Calculated properties

crystal  symmetry  case  method  remark  result
gas-phase reaction Ta(NtBu)(NEtMe)3 + NH3 → Ta(NtBu)(NH2)(NEtMe)2 + HNEtMe  -  -  r2SCAN-D4//PBE0-D3(BJ)  not checked against measurements  molar enthalpy of reaction, Δ_rH_m, at 298 K 6.1 kJ/mol
low-cristobalite SiO2(101) carrying 4.9 single (Q³) SiOH groups per 100 Å²  -  reaction O-H* + Si2H6 → O-SiH2(SiH3)* + H2 (first ligand exchange), A_cell = 1.63 nm²  transition-state theory on HSE06-D3(BJ)//r2SCAN+rVV10 with a CCSD(T) cluster correction  r2SCAN+rVV10 missed its lab check on barriers  lg(r/s⁻¹) per vacant site for reaction from the gas phase at 100 °C and 1 Torr -17.6; lg(r/s⁻¹) per vacant site for reaction from the gas phase at 200 °C and 1 Torr -13.6; lg(r/s⁻¹) per vacant site for reaction from the gas phase at 300 °C and 1 Torr -11.0; lg(r/s⁻¹) per vacant site for reaction from the gas phase at 400 °C and 1 Torr -9.1; common logarithm of the rate coefficient in s⁻¹ for reaction from the adsorbed state at T = 100 °C -12.2; common logarithm of the rate coefficient in s⁻¹ for reaction from the adsorbed state at T = 200 °C -7.3
zinc-blende InP  F-43m  interstitial P, charge 0, spin 1/2, about Cs symmetry, nucleus: In with 4 P at 2.52 to 2.57 Å, 4.12 Å from the atom with the most spin  r2SCAN on HSE06 geometries  the isotropic part lacks core polarization; in a test radical the isotropic part was over 25% off the all-electron value  ¹¹⁵In isotropic hyperfine constant -42.9 MHz; b(¹¹⁵In) (A∥ = a + 2b) -2.10 MHz
amorphous Al2O3 with 7.2 F per nm²  -  F atom (bonded to Si, and to Al of the surface; F-Si 1.73 Å, F-surface Al 1.98 Å) of intact adsorbed SiF4, coverage 0.90 per nm²  r2SCAN ΔSCF on r2SCAN+rVV10 geometries  not checked against measurements; one small patch, and a learned potential made the glass; the surface is metastable, as it has a lower form; at best metastable, as a reacted form is lower; a bond of the surface opens  ΔBE(F 1s) vs. F bonded to Si in SiF4(g) -1.15 eV; F 1s CLS in the initial-state approximation, relative to F bonded to Si in isolated SiF4 molecules 0.53 eV; final-state contribution to the F 1s core-level shift relative to F bonded to Si in gas-phase SiF4 -1.68 eV
bare (110) face of molybdenum  -  tricarbonyl(trimethylenemethane)ruthenium adsorbed on a full inhibitor layer of pyridine (bound by pyridine → C5H4N* + ½ H2; 4.6 per nm²), less one molecule per cell,, surface cell area 1.54 nm², p = 10 Pa  transition-state theory on r2SCAN+rVV10  not checked against measurements; with estimated vibrations  log10 of the equilibrium site occupancy (fraction of sites) by the intact molecule at 250 °C, neglecting reactions -8.8
aqueous cleavage of the B-N bond of B(NH2)(OH)-NHB(NH2)2 (a cluster model of boron nitride) by acid hydrolysis with H3O⁺  -  3 added explicit waters, c(etchant) = 1 mol/L, along the associative path  ωB97M-V/C-PCM//B3LYP-D4  this method missed its lab check  free energy of the pre-reaction complex with respect to the isolated reactants at 25 °C -9.5 kJ/mol; ΔG‡(TS1) vs. separated reactants (B–O formation, 25 °C) 10.1 kJ/mol; Gibbs free energy at 25 °C of adduct intermediate Int1 referenced to the infinitely separated reactants -0.3 kJ/mol; ΔG‡ of TS2 (2 H transfers) measured from the separated reactants at 25 °C 4.6 kJ/mol; Gibbs free energy of the second intermediate (adduct) relative to the separated reactants at 25 °C -37.2 kJ/mol; ΔG(TS3, 3 H transfers) vs. separated reactants at 25 °C 17.0 kJ/mol
Zr5CuSn3  P6_3/mcm  r2SCAN lattice parameters and atomic positions  PBEsol + Boltzmann transport with a constant mean free path  the same calculation in r2SCAN missed its lab check; a component's sign depends on the scattering that is assumed; may not be converged; so anisotropic that a polycrystal's value can lie far from the mean  low-field ordinary Hall constant at 295 K for a field applied along the a direction (positive if hole-like) 0.444 ×10⁻¹⁰ m³/C; low-field ordinary Hall coefficient RH at 295 K for B ∥ c 1.67 ×10⁻¹⁰ m³/C; directional mean of the ordinary Hall coefficient for ωcτ ≪ 1 at 295 K (RH < 0 for electrons) 0.853 ×10⁻¹⁰ m³/C
TiO2 in the anatase structure with 1 interstitial Sc accompanying 3 Sc-for-Ti substitution per 12 formula units  -  lowest-energy configuration found, zero stress, space group P1, axes of the ideal anatase cell with a ≤ b  LDA  not checked against measurements; the cell is polar, so this may be a frozen ferroelectric's response; includes local shifts around the defects  formal-charge ionic polarization 5.3 μC cm⁻²
gas-phase reaction [B(vinyl)Cl2]2 → 2 B(vinyl)Cl2  -  -  ωB97M-V//PBE0-D3(BJ)  not checked against measurements; the dimer is a loose pair  dissociation enthalpy at 298 K 16.5 kJ/mol; ΔG (298 K, 1 bar) -32 kJ/mol; ΔG (500 K, 1 bar) -68 kJ/mol; ΔG (700 K, 1 bar) -105 kJ/mol
TiN (100), bare  -  inhibitor layer of pyrrole (bound by pyrrole → C4H4N* + ½ H2), in-plane cell area 1.78 nm²  rev-vdW-DF2//r2SCAN+rVV10  r2SCAN+rVV10 missed its lab check on layers' densities and losses  saturation density of molecules, until sites are exhausted or further molecules bind over 0.7 eV more weakly than the first 3.9 molecules per nm²
the gas-phase dissociative electron attachment e⁻ + MoO(NMe2) → Mo(NMe2)⁻ + O  -  -  PBE0-D3(BJ)//ωB97X-D3(BJ)  not checked against measurements  0 K thermochemical threshold energy 6.04 eV
a-Si3N4 with an areal density of 4.3 per nm² for NH2 and 4.3 per nm² for NH  -  inhibitor layer of acetylacetone (enol) (bound by Hacac + NH2* → C5H7O2* + NH3), in-plane cell area 1.16 nm²  HSE06-D3(BJ)//r2SCAN+rVV10  r2SCAN+rVV10 missed its lab check on layers' densities and losses; one patch of a glass that a learned potential made; the slab has a lower form; this layer may not form  saturation density of molecules, until sites are exhausted or further molecules bind over 0.5 eV more weakly than the first 2.6 molecules per nm²
amorphous-phase Ga2O3  -  Ga atom (neighbours O at 1.76, 1.83, 1.86 and 1.90 Å; nearest metal Ga at 2.71 Å; 3.0 Å from the defect) at an O vacancy (charge +2; the missing O was bonded to 3 Ga; nearest metals Ga at 2.1 Å, Ga at 2.4 Å, Ga at 3.0 Å, Ga at 3.2 Å and Ga at 3.5 Å)  HSE06 ΔSCF on r2SCAN geometries  not checked against measurements; a learned potential made the glass; the structure isn't a minimum in HSE06; includes a lasting rearrangement of the glass; without the cell's charged background, about 0.2 eV higher per unit of positive charge  Ga 2p core-level binding energy shift relative to the Ga average in the defect-free film 0.42 eV
bare (0001) face of ruthenium  -  reaction [C6H5N]H* + HfCpCl3 → [C6H5N]Hf(C5H5)Cl2* + HCl (HfCpCl3 = trichloro(cyclopentadienyl)hafnium) at a full inhibitor layer of aniline (bound by aniline → C6H6N* + ½ H2; 1.9 per nm²), in-plane cell area 1.57 nm²  rev-vdW-DF2//r2SCAN+rVV10  not checked against measurements; a higher saddle may lie on the way; from a constrained structure, not a true saddle; the true top may be higher  transition-state energy referenced to the reactants at infinite separation -0.44 eV; activation barrier from the adsorbed state 1.72 eV
polar orthorhombic hafnium oxide  Pca2_1  interstitial H (H_{i}), charge +1, C1 symmetry, local vibrational mode: the highest of 3, mainly a stretch of O-H  r2SCAN  -  harmonic frequency 3566 cm^-1; harmonic LVM frequency ω after D-for-H substitution at the defect 2593 cm^-1; harmonic wavenumber after ¹⁶O → ¹⁸O isotopic substitution of one oxygen atom 0.97 Å from the defect's hydrogen 3555 cm^-1
titanium disilicide (TiSi2)  Fddd  fluorine trapped by the titanium vacancy, fluorine with 1 Si and 1 Ti in its coordination shell  r2SCAN  not checked against measurements  vacancy trapping energy of interstitial fluorine neglecting zero-point energy (positive when trapping is favorable) 1.81 eV; interstitial F–vacancy binding energy including zero-point energy (positive = attractive) 1.81 eV
missing Mo atom next to an adsorbed H atom in unsupported monolayer 2H-MoSe2  -  -  rev-vdW-DF2  not checked against measurements  binding energy (neutral pair from neutral constituents, positive means attraction) 2.04 eV
Rh(111) surface, no adsorbates or surface termination groups  -  reaction MoCl5 → MoCl4* + Cl* (dissociative adsorption), in-plane supercell area 0.99 nm²  r2SCAN+rVV10  r2SCAN+rVV10's magnetism here may be an artefact  ZPE contribution to the surface reaction barrier Ea, referenced to the adsorbed reactant -0.01 eV; change in the transition-state energy on including ZPE, versus separated reactants 0.01 eV; ZPE contribution to the adsorption energy of the precursor state before reaction 0.02 eV; zero-point vibrational contribution to the energy of reaction, with the separated reactants as the zero of energy and the product as the final state 0.01 eV
amorphous TiO2 with 4.1×10¹⁴ OH/cm²  -  reaction O-H* + MoCl5 → O-MoCl4* + HCl at a full inhibitor layer of trimethoxy(propyl)silane (bound by Si(nPr)(OMe)3 + H* → SiC5H13O2* + CH4O; 2.0 per nm²), less one molecule per cell,, in-plane cell area 1.46 nm²  optB88-vdW//r2SCAN+rVV10  not checked against measurements; one patch of a glass that a learned potential made  transition-state energy referenced to the reactants at infinite separation -0.44 eV; activation barrier from the adsorbed state 1.11 eV; TS energy on the inhibited surface relative to that on the uninhibited surface, each at its best site 0.46 eV; ΔE, separated reactants → adsorbed products -1.19 eV; reaction energy from the separated reactants to the separated products -0.78 eV
Si(100)-(2×1), with one H on each dimer atom  -  band of the antisymmetric Mo-Cl stretch of Cl bonded to Mo (the lower in wavenumber of 2 such; one mode per cell) at the reacting site after the step Si-H* + MoCl5 → Si-MoCl4* + HCl, 1.2 nm² cell  rev-vdW-DF2  the product may have lower forms  harmonic vibrational frequency 346 cm^-1
the gas-phase dissociative ionization e⁻ + InF → In⁺ + F + 2 e⁻  -  -  CCSD(T)//ωB97X-D3(BJ)  not checked against measurements  0 K thermochemical threshold energy 11.13 eV
a-InGaZnO4 model prepared by cooling at 3 K/ps  -  In atom (bonded to 7 O; to 6 O without the defect; 2.84 Å from the defect) at interstitial H (charge -1; as a hydroxyl; nearest metals Ga at 2.4 Å, Zn at 2.5 Å, Zn at 2.6 Å, In at 2.7 Å and In at 2.8 Å)  r2SCAN  such values missed their lab check, which had only other elements; a learned potential made the glass; metals trap two of the electrons, and in HSE06 such forms are almost never as stable as charge +1; includes a lasting rearrangement of the glass  ¹¹⁵In quadrupolar coupling constant C_Q 186 MHz; asymmetry ηQ of the quadrupole coupling tensor 0.27
gas-phase reaction WH6 + NH3 → WH5(NH2) + H2  -  -  r2SCAN-D4//PBE0-D3(BJ)  not checked against measurements  molar enthalpy of reaction, Δ_rH_m, at 298 K -113.3 kJ/mol
gas-phase reaction W(iBu)Cl5 → WCl5 + iBu  -  -  ωB97M-V//PBE0-D3(BJ)  spin-orbit coupling is treated only roughly  BDE at 298 K 86.1 kJ/mol; ΔG (298 K, 1 bar) 23 kJ/mol; ΔG (500 K, 1 bar) -19 kJ/mol; ΔG (700 K, 1 bar) -61 kJ/mol
SiF4* dissociation to SiF3* + F* on Si/Ir(211) with 16.4 Si atoms/nm²  -  slab cell with a surface area of 1.09 nm²  harmonic transition-state theory on rev-vdW-DF2  this method missed its lab check on clean surfaces' barriers; the surface itself rearranges; the layer rearranges into a lower form than its reference; the layer is metastable  log10(k1/s⁻¹), forward step, T = 200 °C 1.2; log10(k1/s⁻¹), forward step, T = 300 °C 3.0; log10(k1/s⁻¹), forward step, T = 400 °C 4.2; log10 of the reverse rate coefficient in s⁻¹ per surface site at 300 °C, for unit coverages of the reacting species -2.9
amorphous In-Ga-Zn-O (In:Ga:Zn = 1:2:1)  -  Zn atom (bonded to 4 O at 1.90 to 2.14 Å), quenched sample no. 3, free of defects  HSE06 on r2SCAN geometries  such values missed their lab check; a learned potential made the glass; the sign means little, as η is near 1  C_Q (e²qQ/h) of ⁶⁷Zn -26.1 MHz
In-Ga-O in the amorphous phase (In:Ga at. ratio 3:1)  -  O atom (neighbours In at 2.11 Å (which has 5 O), In at 2.11 Å (6 O), In at 2.22 Å (6 O)), no defects, quench #4, broadening = 1 eV, energy calibrated to expt. ZnO peak  r2SCAN with half a core hole  such values missed their lab check; a learned potential made the glass  onset energy of the oxygen K-edge NEXAFS spectrum at the 0.25 Mb level 531.12 eV; centroid energy of the O K-edge absorption spectrum between 528 and 548 eV 537.78 eV; O K-edge XAS peak position (1st of 2 peaks) 533.4 eV; photon energy of O K-edge absorption peak 2 of 2 539.0 eV
*CH3OH → *CH2OH + *H on the Ni/Si-terminated NiSi(111) facet  -  -  harmonic transition-state theory on optB88-vdW//rev-vdW-DF2  the same calculation in rev-vdW-DF2 missed its lab check on barriers  log10(k1/s⁻¹), forward step, T = 200 °C -3.1; log10(k1/s⁻¹), forward step, T = 300 °C -0.2; log10(k1/s⁻¹), forward step, T = 400 °C 1.8; log10 of the reverse rate coefficient in s⁻¹ per surface site at 300 °C, for unit coverages of the reacting species -4.0; reactive sticking coefficient at 300 °C (log10) -9.8
shorted MIM structure with iridium-terminated IrAl(001) plates and a (001)-oriented P4mm PbTiO3 insulator  -  16 cation planes thick, ending in TiO2 below and PbO above, CsCl-type IrAl strained to fit the film, abrupt single-domain model, polarized away from the top interface, planes counted from the interface that the polarization points away from  r2SCAN+rVV10  not checked against measurements; the electrode is strained by up to 8.3%  g(EF) for cation layer 7 4.8e-05 per eV per cation; g(EF) for cation layer 8 7.9e-05 per eV per cation; g(EF) for cation layer 9 6.7e-05 per eV per cation; g(EF) for cation layer 10 0.0027 per eV per cation; g(EF) for cation layer 11 0.00049 per eV per cation; g(EF) for cation layer 12 0.047 per eV per cation
a single Ru adatom on bare RuO2(110)  -  unreacted with the surface  PBEsol  the same calculation in r2SCAN+rVV10 missed its lab check; the slab's magnetism may be an artefact  energy released on adsorbing a free atom from vacuum (positive if exothermic) 4.70 eV
slab model of the orthorhombic Pca21 ZrO2 (001) surface (free-standing, 6 cation layers)  -  polar axis: c, cell area: 27 Å², adsorbed H2O: 2 per face, H⁺ moved from positive to negative face: 1  one-shot HSE06 on r2SCAN+rVV10 orbitals and geometries  not checked against measurements; sensitive to the arrangement of H; the k-mesh can miss a band edge  ionization energy at the positive polar face 6.80 eV; ionization potential (IP) of the negative polar face 6.28 eV; χ (P⁺ surface) 1.25 eV; electron affinity (EA) on the face with negative polarisation charge 0.73 eV; calculated Eg (counting any surface states) 5.56 eV
surface decomposition of SiBrCl2* to SiCl2* + Br* on the Si termination of tetragonal-phase WSi2(112)  -  -  optB88-vdW//rev-vdW-DF2  the same calculation in rev-vdW-DF2 missed its lab check; the saddle is mainly another motion than the bond's breaking  barrier height from the adsorbed reactant to the transition state 0.28 eV